Computed values

When ordered Sn0.5Ge0.5Te (Pm) is calculated with r2SCAN+rVV10, the volume per atom is 30.1 Å³/atom.
We ran r²SCAN on CuTiPS5 (P-1) and found that its volume per atom is 22.1 Å³/atom.